DFT results

Compound, System, Functional, Remark, 0 K thermochemical limit for the reaction [eV]
gas-phase dissociative electron attachment e⁻ + MoF5(NHMe) → MoF4(NHMe)⁻ + F, -, B2GP-PLYP-D3(BJ)//ωB97X-D3(BJ), not checked against measurements, 1.05
"dissociative electron ionisation of an isolated BH(NH3) molecule into BH⁺, neutral NH3 and 2 outgoing electrons", -, B2GP-PLYP-D3(BJ)//ωB97X-D3(BJ), not checked against measurements; a ground state's spin is unsure, 10.17
dissociative electron capture by gaseous SiHF2Cl to give SiHF2⁻ and atomic chlorine, -, ωB97M-V//ωB97X-D3(BJ), not checked against measurements, 3.25
the gas-phase dissociative ionization e⁻ + iPr-fmd → (CH3)2CHNCNCH(CH3)2 + H⁺ + 2 e⁻, "parent molecule: the neutral radical of the N,N'-diisopropylformamidinato ligand", B2GP-PLYP-D3(BJ)//ωB97X-D3(BJ), not checked against measurements, 14.79
CF3OCHF⁺ formation from gas-phase CF3OCHF2 (e⁻ + CF3OCHF2 → CF3OCHF⁺ + F + 2e⁻), parent molecule: difluoromethyl trifluoromethyl ether, CCSD(T)//ωB97X-D3(BJ), -, 13.15
the gas-phase dissociative electron attachment e⁻ + GeCl(NMe2)2 → GeCl(NMe2)⁻ + NMe2, -, r2SCAN-D4//ωB97X-D3(BJ), not checked against measurements, 0.28
the gas-phase dissociative ionization e⁻ + FeH(CO)3 → Fe(CO)3⁺ + H + 2 e⁻, -, r2SCAN-D4//ωB97X-D3(BJ), not checked against measurements, 10.43
"reaction H3PO3(g) + e⁻ → HOPHO2⁺(g, rearranged) + H⁻(g) + e⁻", parent molecule: phosphonic acid, PBE0-D3(BJ)//ωB97X-D3(BJ), not checked against measurements, 11.34
"dissociative electron ionisation of an isolated PtO(OH)2 molecule into PtO(OH)⁺, neutral OH and 2 outgoing electrons", -, CCSD(T)//ωB97X-D3(BJ), not checked against measurements; some of this molecule's thresholds have a large triples correction, 11.75
gas-phase dissociative ionization e⁻ + BF3(PMe3) → BF3 + PMe3⁺ + 2 e⁻, -, PBE0-D3(BJ)//ωB97X-D3(BJ), not checked against measurements, 8.35
gas-phase ion-pair dissociation e⁻ + SeO2F → SeO2⁺ + F⁻ + e⁻, -, PBE0-D3(BJ)//ωB97X-D3(BJ), not checked against measurements, 10.22
gas-phase ion-pair formation e⁻ + SiH2(NsBu2) → SiH(NsBu2)⁺ + H⁻ + e⁻, -, ωB97M-V//ωB97X-D3(BJ), not checked against measurements, 8.89
gas-phase dissociative ionization e⁻ + SeH(OtBu) → Se(OtBu) + H⁺ + 2 e⁻, -, r2SCAN-D4//ωB97X-D3(BJ), not checked against measurements, 16.46
gas-phase dissociative ionization e⁻ + Hthd → (CH3)3CCCHC(O)C(CH3)3 + OH⁺ + 2 e⁻, "parent molecule: 2,2,6,6-tetramethyl-3,5-heptanedione (enol)", PBE0-D3(BJ)//ωB97X-D3(BJ), -, 18.06
gas-phase dissociative ionization e⁻ + NHEt → MeCH=NH + H⁺ + 2 e⁻, parent molecule: ethylaminyl radical, B2GP-PLYP-D3(BJ)//ωB97X-D3(BJ), not checked against measurements, 14.65
gas-phase dissociative ionization e⁻ + SbCl2(NMe2) → SbCl(NMe2) + Cl⁺ + 2 e⁻, -, r2SCAN-D4//ωB97X-D3(BJ), not checked against measurements, 16.54